Calculated properties

1. Sc2PdAl6 (space group P-3m1): OFR2 ΔEf -0.5 eV per atom
2. orthorhombic CrNi2 (space group No. 71), constrained to the MoNi2 lattice: GGA-PBEsol mean density of states in a window of roughly ±0.2 eV centred on EF 1.062 states/eV per atom, average Fermi velocity 2.504 10⁵ m/s
3. PbSb2SnO6 (space group R3): HSE06 θD from elastic constants 201.9 K
4. tetragonal BaRuAs (space group No. 129), (001) biaxial strain, ε = +1%: HSE06 calculated VBM–CBM gap 0.0 eV
5. orthorhombic V6CN5 (space group No. 38): r²SCAN mean density of states in a window of roughly ±0.4 eV centred on EF 0.185 states/eV per atom
6. trigonal SiGe4C (space group No. 156), at 3 gigapascals: r²SCAN frequency of the lowest Γ-point optical mode (negative values denote imaginary frequencies) 67.40 cm-1
7. CdGa3 (space group P4/mmm): PET-OMAD-S (machine-learned potential) (remark: without LO-TO splitting) maximum zone-center phonon frequency (no LO-TO splitting) 141 cm-1
8. Cd2ZnSSe2 (space group Imm2): r²SCAN (remark: doubtful) one-third of the trace of the high-frequency dielectric tensor 6.216, directionally averaged long-wavelength refractive index 2.493
9. tetragonal In2PdNi (space group No. 123): PET-OMat-S (machine-learned potential) average volume per atom 17 A^3/atom
10. HfPt2Cu (space group I4/mmm): r²SCAN basal-plane ρe-ph at room temperature 14.49 μΩ·cm, c-axis resistivity due to electron-phonon scattering at room temperature 5.608 μΩ·cm, e-ph coupling constant 0.194, electron mean free path at room temperature 15.01 nm
11. MgCdInBi (space group Pmmm): GGA-PBEsol average volume per atom 25 A^3/atom
12. cubic MgLu3O (space group No. 221): GGA-PBEsol frequency of the lowest Γ-point optical mode (negative values denote imaginary frequencies) 99.63 cm-1, e-ph coupling constant 0.312, electron mean free path at room temperature 7.363 nm